bcc Mo Σ11 (332)[1-10] symmetric tilt grain boundary containing Zr, solute at the Mo site with the most free volume, 1 atom per 0.93 nm² / r2SCAN meta-GGA (remark: this method missed its lab check) / segregation energy from a substitutional site in bulk Mo (negative if bound) -0.81 eV